{"formula": "C₈H₉BrN₂O₄", "sg": "P1̄, triclinic", "xc": "HSE06", "calculated bandgap energy [eV]": 3.06}
{"formula": "C₁₀H₁₈O₅", "sg": "C2, monoclinic", "xc": "r²SCAN+rVV10", "DOS effective mass md* of the conduction band [m_e]": 2.1, "effective density of states in the conduction band at 300 K [per cm³]": 7.4e+19, "energy difference between the first and second conduction bands [eV]": 0.83, "effective hole mass for density of states calculations [m_e]": 21, "valence-band effective DOS at 300 K [per cm³]": 2.4e+21, "ΔE(VB1–VB2) [eV]": 0.01}
{"formula": "cubic perovskite RbZnF3", "sg": "Pm-3m", "xc": "r2SCAN", "DOS effective mass md* of the conduction band [m_e]": 0.44, "effective density of states in the conduction band at 300 K [per cm³]": 7.3e+18, "energy difference between the first and second conduction bands [eV]": 4.61, "effective mass of a hole (m*h) [m_e]": 1.3, "effective hole mass for density of states calculations [m_e]": 8.2, "valence-band effective DOS at 300 K [per cm³]": 5.9e+20}
{"formula": "YZrZn6", "sg": "P-6m2", "xc": "r2SCAN", "heat of formation [eV per atom]": -0.32}
{"formula": "La2O2(CO3)", "sg": "Ama2", "xc": "HSE06", "calculated minimum direct energy gap [eV]": 5.49, "calculated band gap with SOC [eV]": 5.48}
{"formula": "Ca₂Mg₃Ir₂", "sg": "C2/m, monoclinic", "xc": "r2SCAN", "single-crystal elastic constant C44 [GPa]": 51.4, "single-crystal elastic constant C55 [GPa]": 25.6, "single-crystal elastic constant C66 [GPa]": 36.4, "single-crystal elastic constant C15 [GPa]": -0.4, "single-crystal elastic constant C25 [GPa]": 9.4, "single-crystal elastic constant C35 [GPa]": 9.9}
{"formula": "Ni₂Te₃", "sg": "R3̄c, rhombohedral", "xc": "r2SCAN", "unscreened Drude plasma energy [eV]": 4.10, "minimum Drude plasma frequency over polarization directions [eV]": 3.91, "ħω of the lowest plasmon [eV]": 18.25, "−ε1/ε2 at 633 nm": 0.57, "αs (opaque sample) [%]": 35, "luminous transmittance of a 10 nm thick film [%]": 26}
{"formula": "YAgSe2", "sg": "P3m1", "xc": "r²SCAN+rVV10 shifted to the HSE06 gap", "ordinary refractive index at 589 nm": 2.87, "refractive index at 589 nm for light polarized along c": 2.86}
{"formula": "ZnTa₂N₄", "sg": "Fd3̄m, cubic", "xc": "r2SCAN", "DOS effective mass md* of the conduction band [m_e]": 0.37, "effective density of states in the conduction band at 300 K [per cm³]": 5.7e+18, "energy difference between the first and second conduction bands [eV]": 0.00, "effective mass of a hole (m*h) [m_e]": 0.58, "effective hole mass for density of states calculations [m_e]": 1.0, "valence-band effective DOS at 300 K [per cm³]": 2.6e+19}
{"formula": "Ba₃ScNb₂O₉", "sg": "P3̄m1, trigonal", "xc": "r2SCAN", "O 2p orbital occupancy per atom": 5.0, "centre of gravity of the occupied O 2p states with respect to the Fermi energy [eV]": -5.23}
{"formula": "Gd₃CoNi", "sg": "C2/m, monoclinic", "xc": "r2SCAN", "ε2^inter(3 eV)": 12, "ε2^inter(5 eV)": 5.9}
{"formula": "Sr₃Sc₂(SeO₃)₆", "sg": "R3̄c, rhombohedral", "xc": "r2SCAN", "average net Bader charge per Sr atom [e]": 1.71, "average net Bader charge per Sc atom [e]": 2.16, "average net Bader charge per Se atom [e]": 2.05, "average net Bader charge per O atom [e]": -1.21}
{"formula": "Ca₂Ir₂In", "sg": "Immm, orthorhombic", "xc": "r2SCAN", "single-crystal elastic constant C44 [GPa]": 23.1, "single-crystal elastic constant C55 [GPa]": 45.6, "single-crystal elastic constant C66 [GPa]": 49.0}
{"formula": "Na₃LaP₂", "sg": "P3̄m1, trigonal", "xc": "r2SCAN", "CBM effective mass [m_e]": 0.77}
{"formula": "hexagonal WO3", "sg": "P6/mmm", "xc": "GW (G₀W₀@r²SCAN)", "calculated bandgap energy [eV]": 1.58, "experimental value": "WO3 (hexagonal, P6/mmm): optical gap = 3.17 eV (nanostructure, hydrothermal nanosheet film grown with 20% ethanol, UV-Vis Tauc plot)"}
{"formula": "C₄H₁₆B₅NO₁₁", "sg": "P1, triclinic", "xc": "HSE06", "calculated bandgap energy [eV]": 7.26}
{"formula": "Ca₂Mg₂NiAs₃", "sg": "P6₃/mmc, hexagonal", "xc": "r2SCAN", "average volume per atom [Å3/atom]": 21.6}
{"formula": "Cs₂CuI₂Br₄", "sg": "I4/mmm, tetragonal", "xc": "r²SCAN+rVV10", "hole effective mass in the ab plane [m_e]": 0.75}
{"formula": "Ni₆AuZn₅", "sg": "P2/m, monoclinic", "xc": "r2SCAN", "density of states at the Fermi level with spin-orbit coupling [per eV per atom]": 0.34}
{"formula": "Ir2AuSi4", "sg": "R-3m", "xc": "r2SCAN", "plasma energy [eV]": 6.14, "vF,rms [×10⁵ m/s]": 8.20, "resistivity–mean free path product (ρλ) [×10⁻¹⁶ Ω m²]": 11.2, "minimum unscreened plasma frequency [eV]": 3.87, "max. plasma freq. [eV]": 7.00, "ρ × λ (best axis) [×10⁻¹⁶ Ω m²]": 8.80}
{"formula": "Na4Cu2S3", "sg": "I41/a", "xc": "r2SCAN", "average net Bader charge per Na atom [e]": 0.85, "average net Bader charge per Cu atom [e]": 0.25, "average net Bader charge per S atom [e]": -1.30}
{"formula": "PdPtB", "sg": "Fdd2, orthorhombic", "xc": "r2SCAN", "plasma energy [eV]": 4.19, "vF,rms [×10⁵ m/s]": 5.50, "resistivity–mean free path product (ρλ) [×10⁻¹⁶ Ω m²]": 16.7, "minimum unscreened plasma frequency [eV]": 3.36, "max. plasma freq. [eV]": 4.98, "ρ × λ (best axis) [×10⁻¹⁶ Ω m²]": 12.6}
{"formula": "YZrB₄", "sg": "Immm, orthorhombic", "xc": "r2SCAN", "bulk modulus B0 [GPa]": 203}
{"formula": "Cd₄SiS₆", "sg": "Cc, monoclinic", "xc": "r2SCAN", "bulk modulus B0 [GPa]": 42}